First-principles data

PBEsol gives a neutral gallium vacancy in wurtzite gallium phosphide (space group P6₃mc, no. 186) (calculated in a cell of 36 atoms) (remark: doubtful) a total magnetic moment per cell of 0.267 μ_B and a largest single-site spin moment (m_max) of 0.048 μ_B.
PBE gives a nitrogen atom occupying an oxygen lattice site (site 2 of 2) in InCu₂ScO₄ (space group P3̄m1, no. 164) (25% N doping) (remark: doubtful) a total magnetic moment per cell of 0.987 μ_B and a largest single-site spin moment (m_max) of 0.429 μ_B.
PBEsol gives a tungsten atom occupying a tantalum lattice site in ordered AlTa₀.₅Nb₀.₅O₄ (space group Pnc2, no. 30) (1-in-4 replacement) a total magnetic moment per cell of 1 μ_B and a largest single-site spin moment (m_max) of 0.568 μ_B.
PBE gives Pb substituting for Na in NaFeO2 (space group C2/m) (1 in 8) (remark: doubtful) a total magnetic moment per cell of 0.402 μ_B and a largest single-site spin moment (m_max) of 3.802 μ_B.
PW91 predicts that an arsenic atom occupying a sulfur lattice site (site 2 of 2) in 4H-zinc sulphide (space group P6₃mc, no. 186) (1-in-16 replacement) (remark: doubtful: the moment doesn't fit the electron count, so bands are partly filled on this k-mesh) has a total magnetic moment per cell of 0.556 μ_B and a largest single-site spin moment (m_max) of 0.117 μ_B.
PBE predicts that a boron atom occupying a zinc lattice site in ZnAg₂O₄ (space group I4₁/amd, no. 141) (1-in-4 replacement) (remark: doubtful) has a total magnetic moment per cell of 0.000 μ_B and a largest single-site spin moment (m_max) of 0.000 μ_B.
vdW-DF2 gives a neutral gallium vacancy in GaScMgO₄ (space group Imma, no. 74) (calculated in a cell of 28 atoms) a total magnetic moment per cell of 3 μ_B and a largest single-site spin moment (m_max) of 0.491 μ_B.
PBEsol gives an indium atom occupying a magnesium lattice site in ordered Mg₀.₅Zn₀.₅SiO₃ (space group R3, no. 146) (1-in-4 replacement) (remark: doubtful) a total magnetic moment per cell of 0.411 μ_B and a largest single-site spin moment (m_max) of 0.133 μ_B.
PBE+D3(BJ) gives P substituting for O in H2CdO2 (space group P-3m1) (under -1.6% of biaxial strain in the (0001) plane (on the ordered crystal's own axes), 1 in 12) a total magnetic moment per cell of 0.999 μ_B.
PBEsol predicts that a neutral O vacancy in NiP2O6 (space group P-31m) (27-atom cell) (remark: not the ground state) has a total magnetic moment per cell of 6 μ_B and a largest single-site spin moment (m_max) of 1.628 μ_B.
LDA gives a bromine atom occupying a sulfur lattice site (next to 3 Sn) in SnZrS₂Se₂ (space group P3m1, no. 156) (1-in-8 replacement) (remark: doubtful) a total magnetic moment per cell of 0.000 μ_B and a largest single-site spin moment (m_max) of 0.000 μ_B.
PBEsol gives a neutral phosphorus vacancy (next to 3 B and 1 Ga) in GaBP₂ (space group P3m1, no. 156) (calculated in a cell of 36 atoms) a total magnetic moment per cell of 0.918 μ_B and a largest single-site spin moment (m_max) of 0.085 μ_B.